Computed values

compound & space group & case & functional & remark & result \\
\hline
Ca3GaN & Pm-3m & O substituting for N, 1 in 7 & r²SCAN & - & unit cell dimension a 4.841 Å; mean dopant–neighbour distance over the 6 closest atoms 2.449 Å; volumetric strain based on volume per atom -0.674 % \\
PtPd8(001) surface & I4/mmm, No. 139 & 5.8 Å film & HSE & doubtful & DOS near E_F (about ±0.2 eV) 1.129 states/eV per atom \\
PbCd3S4(010) surface & Cm, No. 8 & 8.4 Å film & HISS+SOC & - & IP 6.0 eV \\
ZrSn3S6Se2 & P3m1 & - & DD-r2SCANH & - & calculated largest eigenvalue gap in the neighborhood of the Fermi level 1.431 eV; calculated highest occupied to lowest unoccupied eigenvalue gap 1.431 eV \\
ordered AlP0.5As0.5 & I-42d, No. 122 & - & r²SCAN & - & elastic constant C33 127.6 GPa; elastic constant C44 63.11 GPa; VRH Poisson's ratio 0.256; empirically predicted hardness H_V 7.345 GPa; longitudinal acoustic velocity (polycrystalline average) 6.957 km/s; v_t (polycrystal) 3.982 km/s \\
HfMoGe & P31m, No. 157 & neutral Va_Ge (next to 3 Hf and 6 Mo), 27-atom cell & r²SCAN & - & DOS near E_F (about ±0.4 eV) 0.563 states/eV per atom \\
V3S4 & P63/m, No. 176 & F_S (6-fold site), 1 in 16 & r²SCAN & - & DOS near E_F (about ±0.4 eV) 0.513 states/eV per atom \\
Ca3Mg2Ga & C2/m, No. 12 & Li_Ga, 1 in 6 & LDA & doubtful: it includes the strain energy of another functional's geometry & substitution energy 1.0 eV \\
AgCu2Al & P4mm, No. 99 & neutral Va_Cu (9-fold site), 32-atom cell & r2SCAN+SOC & - & DOS near E_F (about ±0.4 eV) 0.265 states/eV per atom \\
ordered Sc0.5In0.375Al0.125N & Pm, No. 6 & neutral Al_In (site 1 of 3), 32-atom cell, from the pure elements & GGA-PBEsol & - & E_f -2.5 eV \\
Mg7In2 & P-31m, No. 162 & - & GGA-PBEsol & - & DOS near E_F (about ±0.4 eV) 0.400 states/eV per atom \\
ordered Hg0.2Mg0.4Zn0.4Se0.2Te0.8 & Cm, No. 8 & - & GGA-PBEsol & - & heat of formation -0.5 eV atom⁻¹ \\
La2Ru3CoGa4 & C222, No. 21 & Ir_Ru (site 2 of 3), 1 in 9 & HSE12s & doubtful: the average over energy may be far from the value at the Fermi level itself, and can even change the other way & DOS near E_F (about ±0.4 eV) 0.335 states/eV per atom \\
YCuBC & P4/nmm & - & LDA & - & DOS near E_F (about ±0.4 eV) 0.277 states/eV per atom \\
InBi2Se4 & R-3m & sheet, 1 layer & r2SCAN+D4+SOC & - & cleaving energy 0.3 J/m^2 \\
Ba2TiSnO6 & Fm-3m, No. 225 & Pb_Ba, 1 in 8 & r²SCAN & - & calculated largest eigenvalue gap in the neighborhood of the Fermi level 3.427 eV; calculated highest occupied to lowest unoccupied eigenvalue gap 3.427 eV \\